First-principles data

r²SCAN+rVV10 predicts that BiRh3S6 in No. 176 has a magnetic moment of 0.00 μB/atom.
r²SCAN+U predicts that vanadium(III) oxyfluoride in No. 43 has a magnetic moment of 0.00 μB/atom.
DFT-r2SCAN predicts that Li4Ba4MgB30 in No. 83 has a magnetic moment of 0.00 μB/atom.
DFT-r2SCAN gives CuGaF6 in No. 225 a magnetic moment of 0.00 μB/atom.
DFT-r2SCAN gives WMn3Al4Si4 in No. 123 (remark: the magnetic order is undecided) a magnetic moment of 0.19 μB/atom.
DFT-r2SCAN gives Fe5Pd in No. 67 (remark: the magnetic order is undecided) a magnetic moment of 2.31 μB/atom.
r²SCAN+rVV10 gives ReSeS in P-1 a magnetic moment of 0.00 μB/atom.
DFT-r2SCAN gives V2CrNi in No. 131 a magnetic moment of 0.00 μB/atom.
DFT-r2SCAN gives Co2Pd3Zn4 in No. 139 (remark: the magnetic order is undecided) a magnetic moment of 0.40 μB/atom.
r²SCAN+rVV10 predicts that LiInS in P4/nmm has a magnetic moment of 0.00 μB/atom.
DFT-r2SCAN gives YV5Co3 in No. 164 (remark: the magnetic order is undecided) a magnetic moment of 0.30 μB/atom.
r²SCAN+rVV10 gives Cu4SnTe4 in No. 160 a magnetic moment of 0.00 μB/atom.